thallium copper tantalum sulfide TlCu₂TaS₄ (Ama2, No. 40) by r2SCAN+rVV10 => magnetic moment 0.0 μB per atom
intermetallic BaMg₄Sn₂ (P4₂/mnm, No. 136) by r2SCAN meta-GGA => magnetic moment 0.0 μB per atom